BaCu3AuTe2 (P2_1/m)
functional: r²SCAN
E_f: -0.6 eV atom⁻¹